{"formula": "LiTlInNbTe₄", "sg": "I222, orthorhombic", "xc": "LAK", "remark": "doubtful: it includes the strain energy of another functional's geometry", "formation enthalpy [eV/atom]": -0.48}
{"formula": "ordered Sn₀.₂₅Ge₀.₇₅", "sg": "R-3m, rhombohedral", "case": "+2% [11-20] uniaxial strain", "xc": "HSE06 hybrid DFT", "V/N [Å^3/atom]": 26.2}
{"formula": "Zr₂Mg", "sg": "I4/mmm, tetragonal", "xc": "r2SCAN meta-GGA", "minimum optical phonon frequency ω_min at the Γ point (imaginary modes negative) [cm⁻¹]": 133.9, "basal-plane resistivity due to electron-phonon scattering at room temperature [μΩ cm]": 30.98, "phonon-limited resistivity along the c axis at room temperature [μΩ cm]": 49.54, "e-ph coupling constant": 0.432, "electron mean free path λ (300 K) [nm]": 6.669}
{"formula": "Li₄BaSb₂", "sg": "R-3m, rhombohedral", "xc": "HSE06 hybrid DFT", "mass density [g/cm³]": 3.949, "average nearest-neighbor distance [angstrom]": 2.899, "lattice parameter a [angstrom]": 4.755, "lattice constant c [angstrom]": 26.32, "mean Ba-site bond distance (CN = 14) [angstrom]": 3.703}
{"formula": "ordered Ga₀.₂₅Al₀.₇₅P₀.₇₅Sb₀.₂₅", "sg": "Cm, monoclinic", "xc": "DFT (PBEsol)", "formation enthalpy [eV/atom]": -0.35}
{"formula": "Rb2NaCaF6", "sg": "Fm-3m", "xc": "r2SCAN meta-GGA", "remark": "without LO-TO splitting", "top zone-centre optical mode [cm⁻¹]": 409}
{"formula": "CaRu₂GeP", "sg": "I4mm, tetragonal", "xc": "PET-OMat-S (machine-learned potential)", "bulk modulus K [GPa]": 112}
{"formula": "LiYRhSb", "sg": "F-43m, cubic", "xc": "DFT (PBEsol)", "remark": "without LO-TO splitting", "top zone-centre optical mode [cm⁻¹]": 345}
{"formula": "Mg2TaIn", "sg": "P4/mmm", "xc": "DFT (PBEsol)", "bulk modulus K [GPa]": 88}
{"formula": "GaB₄As₄Sb", "sg": "Imm2, orthorhombic", "case": "lattice parameters set to GaB₄P₄Sb values", "xc": "r²SCAN+SOC", "remark": "doubtful: the gap is so narrow that the bands may be crossed or inverted", "theoretical energy band gap [eV]": 0.04}
{"formula": "PbSi6C2Ge5", "sg": "R3m", "xc": "r2SCAN meta-GGA", "minimum optical phonon frequency ω_min at the Γ point (imaginary modes negative) [cm⁻¹]": 40.33}
{"formula": "Pt₂CoIn", "sg": "P4/mmm, tetragonal", "xc": "PET-OMat-S (machine-learned potential)", "remark": "without LO-TO splitting", "top zone-centre optical mode [cm⁻¹]": 190}
{"formula": "ZnSnO₃", "sg": "Amm2, orthorhombic", "xc": "MACE-MPA-0 (machine-learned potential)", "minimum optical phonon frequency ω_min at the Γ point (imaginary modes negative) [cm⁻¹]": 40.93}
{"formula": "AlPOS3", "sg": "P1", "xc": "HSE06 hybrid DFT", "theoretical lowest direct bandgap [eV]": 4.322, "directional harmonic mean hole mass ⟨1/mh*⟩⁻¹ [mₑ]": 1.487}
{"formula": "Cd₆Te₄SSe", "sg": "Cm, monoclinic", "xc": "optB88-vdW", "remark": "doubtful: it includes the strain energy of another functional's geometry", "formation energy referenced to the P31m phases of Cd₆S₅Se and Cd₆Te₅Se [meV atom⁻¹]": 5.330}
{"formula": "Ba2ZnO2Cl2", "sg": "C2/m", "xc": "DFT (PBEsol)", "bulk modulus K [GPa]": 41}
{"formula": "ScAlO₃", "sg": "R32, rhombohedral", "xc": "DFT (PBEsol)", "formation enthalpy [eV/atom]": -3.28}
{"formula": "LiNbRhGa", "sg": "F-43m, cubic", "xc": "MS1", "formation enthalpy [eV/atom]": -0.60}
{"formula": "AgCoP", "sg": "F-43m, cubic", "case": "lattice parameters set to RhCoP values", "xc": "PBEsol+DMFT", "long-time d-shell moment in the paramagnet (maximum over sites) [μB]": 0.285, "max. instantaneous d moment [μB]": 1.398, "quasiparticle mass renormalisation": 1.405}
{"formula": "Y3GaO6", "sg": "Cmc21", "case": "at 4 GPa", "xc": "r2SCAN meta-GGA", "minimum optical phonon frequency ω_min at the Γ point (imaginary modes negative) [cm⁻¹]": 94.72}
{"formula": "IrPtAl₂", "sg": "Fm-3m, cubic", "xc": "optB88-vdW", "DOS within ~0.2 eV of EF [states/eV per atom]": 0.588, "average band velocity magnitude at EF [10⁵ m/s]": 5.283}
{"formula": "In4NPSb2", "sg": "I-4", "xc": "DFT-LDA", "formation enthalpy [eV/atom]": -0.07}
{"formula": "ordered AlP₀.₂₅As₀.₂₅Sb₀.₅", "sg": "Amm2, orthorhombic", "xc": "r2SCAN meta-GGA", "CBM effective mass [mₑ]": 0.22}
{"formula": "NiFBr", "sg": "P2₁/m, monoclinic", "xc": "PBEsol+DMFT", "long-time d-shell moment in the paramagnet (maximum over sites) [μB]": 1.906, "max. instantaneous d moment [μB]": 1.931}
{"formula": "ScTi₂RuN", "sg": "I4/mcm, tetragonal", "xc": "DFT (PBEsol)", "formation enthalpy [eV/atom]": -1.01}
{"formula": "ZrTiClF₅", "sg": "I4mm, tetragonal", "xc": "r2SCAN meta-GGA", "remark": "not the ground state; doubtful: the cell and its end members may not have kept one structure", "formation energy referenced to the Fm-3m phases of ZrTiF₆ and ZrTiCl₆ [meV atom⁻¹]": -3.137}
{"formula": "AuBiO₄", "sg": "I-4, tetragonal", "xc": "mBEEF", "V/N [Å^3/atom]": 16.6}
{"formula": "BNbO4", "sg": "I41/amd", "xc": "PBEsol+U", "theoretical lowest direct bandgap [eV]": 2.625}
{"formula": "LiLaRhSb", "sg": "F-43m, cubic", "xc": "HSE06 hybrid DFT", "theoretical energy band gap [eV]": 0.99}
{"formula": "ordered BaGe₁.₅Sn₀.₅", "sg": "Pmm2, orthorhombic", "xc": "PET-OMat-S (machine-learned potential)", "remark": "without LO-TO splitting", "top zone-centre optical mode [cm⁻¹]": 179}
{"formula": "Nb₃WO₈", "sg": "R3m, rhombohedral", "xc": "PET-OMat-S (machine-learned potential)", "remark": "doubtful: it includes the strain energy of another functional's geometry", "formation energy referenced to the R3m phases of NbO₂ and WO₂ [meV atom⁻¹]": -29.38}
{"formula": "ordered Bi₂Se₁.₅S₀.₅Te", "sg": "Pm, monoclinic", "xc": "r²SCAN+D3(BJ)", "formation enthalpy [eV/atom]": -0.35}